First-principles data

crystal, symmetry, case, method, remark, result
Al3CuZr3Si2, "P31m, no. 157", "neutral silicon on the aluminum site (Si(Al)), 54 atoms/cell", DFT (PBEsol), -, electronic DOS in a window of about ±0.4 eV centered on the Fermi energy 0.401 states/eV per atom
Y2LaMg9, "R-3m, no. 166", "potassium substituting for lanthanum (K(La)), 1/4 substitution", mBEEF, -, electronic DOS in a window of about ±0.4 eV centered on the Fermi energy 0.780 states/eV per atom
AuNb2Ti5, "I4/mmm, no. 139", -, DFT (PBEsol), -, electronic DOS in a window of about ±0.4 eV centered on the Fermi energy 1.491 states/eV per atom
Ni2PdTiGe2, "P4mm, no. 99", "zinc substituting for germanium (Zn(Ge)) (next to 4 Ni, 4 Pd and 1 Ti), 1/8 substitution", HSE12, -, electronic DOS in a window of about ±0.4 eV centered on the Fermi energy 0.314 states/eV per atom; DOS spin polarization near EF 2.11 %; net spin magnetization integrated over the cell 7.903 Bohr magnetons; largest on-site spin moment 0.787 Bohr magnetons
MoTa3, "P-1, no. 2", "neutral vacancy on the molybdenum sublattice (V(Mo)), 32 atoms/cell", HSE06 hybrid DFT, -, electronic DOS in a window of about ±0.4 eV centered on the Fermi energy 0.872 states/eV per atom
Sc4SeS3, Cmmm, "P substituting for S (site 1 of 2), 1 in 12", DFT-LDA, -, electronic DOS in a window of about ±0.4 eV centered on the Fermi energy 0.494 states/eV per atom
TaTiSi, "P31m, no. 157", -, HSEsol, "doubtful: the average over energy may be far from the value at the Fermi level itself, and can even change the other way", electronic DOS in a window of about ±0.4 eV centered on the Fermi energy 0.546 states/eV per atom
rutile ruthenia, -, "fluorine substituting for oxygen (F(O)), 1/16 substitution", TPSS, -, electronic DOS in a window of about ±0.4 eV centered on the Fermi energy 0.620 states/eV per atom
Ga2ZnY9, "Cmmm, no. 65", -, DFT (PBEsol), -, electronic DOS in a window of about ±0.4 eV centered on the Fermi energy 1.186 states/eV per atom; polycrystalline shear modulus in the Voigt-Reuss-Hill approximation 27.62 GPa; Hill-averaged Young's modulus 69.80 GPa; highest phonon frequency at q = 0 for the cell used in the calculation 170.1 1/cm; energy relative to the composition-weighted average of Y3Zn and Y3Ga in their P4/mmm forms -1.443 meV/atom; ν_VRH 0.264
Ga8RhSc2, "Cmmm, no. 65", "neutral vacancy on the gallium sublattice (V(Ga)) (site 2 of 3), 33 atoms/cell", DFT (PBEsol), -, electronic DOS in a window of about ±0.4 eV centered on the Fermi energy 0.348 states/eV per atom
La3Ni2IrZn3, P-6, -, DFT (PBEsol), -, electronic DOS in a window of about ±0.4 eV centered on the Fermi energy 0.644 states/eV per atom; energy relative to the composition-weighted average of LaIrZn and LaNiZn in their P-62m forms -7.714 meV/atom
IrCa2Si, "R3m, no. 160", "neutral vacancy on the iridium sublattice (V(Ir)), 28 atoms/cell", DFT-LDA, -, electronic DOS in a window of about ±0.4 eV centered on the Fermi energy 0.759 states/eV per atom
PtTi2ScN, "I4/mcm, no. 140", -, HSE06 hybrid DFT, -, electronic DOS in a window of about ±0.4 eV centered on the Fermi energy 0.293 states/eV per atom
L11 CuPt, -, -, HSEsol, -, electronic DOS in a window of about ±0.4 eV centered on the Fermi energy 0.294 states/eV per atom
hexagonal gallium monotelluride, -, "beryllium substituting for gallium (Be(Ga)), 1/16 substitution", rVV10, -, electronic DOS in a window of about ±0.4 eV centered on the Fermi energy 0.106 states/eV per atom
In5Co2Zr2Hf2, "P2/m, no. 10", "neutral zirconium on the cobalt site (Zr(Co)), 33 atoms/cell", r²SCAN+rVV10, -, electronic DOS in a window of about ±0.4 eV centered on the Fermi energy 0.567 states/eV per atom
Cu3Rh3S8, "R-3m, no. 166", -, DFT (PBEsol), -, electronic DOS in a window of about ±0.4 eV centered on the Fermi energy 0.634 states/eV per atom; polycrystalline shear modulus in the Voigt-Reuss-Hill approximation 28.11 GPa; Hill-averaged Young's modulus 78.14 GPa; c11 164.2 GPa; c12 98.26 GPa; c13 100.2 GPa
ZnCu5O8, "F-43m, no. 216", "neutral zinc on the copper site (Zn(Cu)) (4-fold site), 28 atoms/cell", BLYP, -, electronic DOS in a window of about ±0.4 eV centered on the Fermi energy 0.572 states/eV per atom; DOS spin polarization near EF 25.48 %; net spin magnetization integrated over the cell 13.5 Bohr magnetons; largest on-site spin moment 0.783 Bohr magnetons
CoZrSi, "Pnma, no. 62", -, MS-PBEl, -, electronic DOS in a window of about ±0.4 eV centered on the Fermi energy 0.661 states/eV per atom
LaPdTl, P31m, "Hg substituting for Tl, 1 in 9", r2SCAN meta-GGA, -, electronic DOS in a window of about ±0.4 eV centered on the Fermi energy 0.629 states/eV per atom
CoSrSi, "P4/nmm, no. 129", -, HSE06 hybrid DFT, -, electronic DOS in a window of about ±0.4 eV centered on the Fermi energy 0.401 states/eV per atom
AuCuO2, "I4_122, no. 98", "lead substituting for gold (Pb(Au)), 1/8 substitution", r²SCAN+SOC, -, electronic DOS in a window of about ±0.4 eV centered on the Fermi energy 0.422 states/eV per atom
Ta5HfN6, "P-3m1, no. 164", -, DFT (PBEsol), -, electronic DOS in a window of about ±0.4 eV centered on the Fermi energy 0.305 states/eV per atom
SrCaCu4O6, Pmm2, -, r2SCAN meta-GGA, -, electronic DOS in a window of about ±0.4 eV centered on the Fermi energy 0.287 states/eV per atom